Computed values

When KZnH2F (Pnma) is calculated with r2SCAN, the ΔH_f is -1.04 eV/atom.
We ran HSE06 on potassium thulium oxide (KTmO2) (P6_3/mmc, No. 194) and found that its mass per unit volume is 6.47 g/cm3 and its energy above the convex hull of competing phases is -149 meV atom⁻¹.
We ran Boltzmann equation in r2SCAN on potassium sodium nickel hydride (K2NaNi3H9) (R-3m, No. 166) and found that its ratio of coherence conductivity κ_c to total lattice thermal conductivity κ_L at room temperature (BTE with the r2SCAN functional) is 2.00 % and its r2SCAN Boltzmann-equation mean phonon linewidth relative to frequency at room temperature is 1.70 %.
When the (110) surface of Sr2Bi2ZnTi3O12 (C2) is calculated with r2SCAN, the surface energy is 0.97 J m⁻².
When the Sc3B4S (01-15) surface (R-3m, No. 166) is calculated with r2SCAN, the surface energy is 1.82 J m⁻².
We ran r2SCAN on NaNi4O5 (P-1) and found that its mass per unit volume is 6.07 g/cm3, its energy above the convex hull of competing phases is 31 meV atom⁻¹, its E_coh is 4.62 eV/atom and its DOS at the Fermi level is 0.05 per eV per atom.
We ran r2SCAN on Ti4WSiB2 (I4/mcm, No. 140) and found that its mass per unit volume is 6.68 g/cm3, its energy above the convex hull of competing phases is 12 meV atom⁻¹, its E_coh is 6.19 eV/atom and its DOS at the Fermi level is 0.77 per eV per atom.
We ran r2SCAN with the gap of HSE06, with independent particles on NaSrCaGeN3 (C2/c, No. 15) and found that its thin-film extinction coefficient (k) at λ = 193 nm is 1.33 and its real part of the film's complex refractive index at 193 nm is 2.38.
We ran r2SCAN on MgAu2O3 (P6322) and found that its incompressibility is 137 GPa.
We ran r2SCAN+rVV10 on manganese aluminum silicide (MnAlSi) (P4/mmm, No. 123) and found that its minimum directional electron effective mass is 0.93 m0, its largest principal value of the conduction-band effective mass tensor is 1.64 m0, its splitting between the lowest and next conduction bands at the conduction band minimum is 1.64 eV, its minimum energy separation to the next conduction band for states near the CBM is 0.88 eV, its energy separation between the CBM and the opposite-spin conduction band edge is 0.00 eV and its hole effective mass in the lightest direction is 1.00 m0.
We ran r2SCAN with the gap of HSE06, with independent particles on SrBi4Ta2O11Te (Pmc2_1, No. 26) (gap: HSE06, wavelength: 248, period: 100, width: 30, height: 150) and found that its real part of the film's complex refractive index at 248 nm is 2.72 and its thin-film extinction coefficient (k) at λ = 248 nm is 1.45.
When YFe3RhAs12 (R-3) is calculated with r2SCAN, the ΔH_f is -0.38 eV/atom.
We ran HSE06 on magnesium iridium sulfide (MgIr2S4) (Fd-3m, No. 227) (temperature: 300) and found that its HSE06 lattice thermal conductivity κ_lat in the c direction at room temperature from the phonon Boltzmann equation is 33.63 W m-1 K-1.
We ran r2SCAN on TiGeF6 (R3, No. 146) and found that its mass per unit volume is 3.08 g/cm3 and its E_coh is 4.80 eV/atom.
When Rb3Y2ScSe3S3 (C2/m, No. 12) (gap: G0W0, wavelength: 193, period: 100, width: 30, height: 150) is calculated with r2SCAN with the gap of G₀W₀@r2SCAN, with independent particles, the real part of the film's complex refractive index at 193 nm is 2.24 and the thin-film extinction coefficient (k) at λ = 193 nm is 0.94.
We ran r2SCAN on niobium molybdenum carbide (Nb2Mo2C3) (C2/c, No. 15) and found that its calculated band gap E_g is 0.00 eV.